Simulation summary

Within r2SCAN+rVV10, amorphous Zr$_{0.57}$Al$_{0.33}$Hf$_{0.1}$O$_{1.84}$ (remark: a learned potential made the glass) is found to have a Cahill-Pohl minimum thermal conductivity at 300 K of 1.1 W/m-K, a Cahill–Pohl κ$_{min}$(T → ∞) of 1.3 W/m-K, a v$_L$ of 6.14 km s⁻¹ and a transverse sound velocity v$_t$ of 3.21 km s⁻¹.